First-principles data

## orthorhombic ordered Zr₀.₂₅Ti₀.₇₅O₂ (C222), +1.5% equibiaxial strain in (010)
PET-OMat-S (machine-learned potential) results
strain energy E_s: 4.676 meV per atom
average of the two in-plane principal stresses (tension taken as positive): 3.990 GPa